DFT results

rhombohedral AsCdInS in R3m was studied in Boltzmann equation in r2SCAN+rVV10, where its r2SCAN BTE coherent share of κ_lat at 300 K equals 0.50 %, its lattice thermal conductivity anisotropy ratio κ_max/κ_min at 300 K (BTE, r2SCAN) equals 1.00, its 300 K lattice thermal conductivity (LTC) in the lowest-κ direction from r2SCAN Boltzmann transport calculations equals 12.83 W/(m·K), its mean fractional phonon linewidth at T = 300 K from r²SCAN Boltzmann transport calculations equals 1.08 %, its directionally averaged lattice thermal conductivity κ_L at 300 K from the r2SCAN phonon BTE equals 12.84 W/(m·K) and its orientationally averaged lattice contribution to the thermal conductivity for a crystallite size of 20 nm at 300 K (vdW-corrected r2SCAN) equals 2.59 W/(m·K).
tetragonal tristrontium aluminate (Sr₃Al₂O₆) in I4/mmm was studied in Boltzmann equation in r2SCAN, where its r2SCAN BTE coherent share of κ_lat at 300 K equals 5.47 %, its lattice thermal conductivity anisotropy ratio κ_max/κ_min at 300 K (BTE, r2SCAN) equals 1.62, its 300 K lattice thermal conductivity (LTC) in the lowest-κ direction from r2SCAN Boltzmann transport calculations equals 6.32 W/(m·K), its mean phonon Γ/ω (r2SCAN, 300 K) equals 1.8 % and its directionally averaged lattice thermal conductivity κ_L at 300 K from the r2SCAN phonon BTE equals 8.93 W/(m·K).
cubic ordered MgTe₀.₇₅S₀.₂₅ in P4̄3m was studied in Boltzmann equation in r2SCAN+rVV10, where its r2SCAN BTE coherent share of κ_lat at 300 K equals 1.37 %, its lattice thermal conductivity anisotropy ratio κ_max/κ_min at 300 K (BTE, r2SCAN) equals 1.00, its 300 K lattice thermal conductivity (LTC) in the lowest-κ direction from r2SCAN Boltzmann transport calculations equals 9.62 W/(m·K), its mean fractional phonon linewidth at T = 300 K from r²SCAN Boltzmann transport calculations equals 0.89 % and its average lattice thermal conductivity at 300 K (r2SCAN+rVV10) equals 9.62 W/(m·K).
CaMg(AsO4)F in C2/c was studied in Boltzmann equation in r2SCAN, where its r2SCAN BTE coherent share of κ_lat at 300 K equals 23.51 %, its lattice thermal conductivity anisotropy ratio κ_max/κ_min at 300 K (BTE, r2SCAN) equals 1.26, its 300 K lattice thermal conductivity (LTC) in the lowest-κ direction from r2SCAN Boltzmann transport calculations equals 2.22 W/(m·K), its mean fractional phonon linewidth at T = 300 K from r²SCAN Boltzmann transport calculations equals 3.89 % and its r2SCAN direction-averaged lattice thermal conductivity κ_L at 300 K equals 2.43 W/(m·K).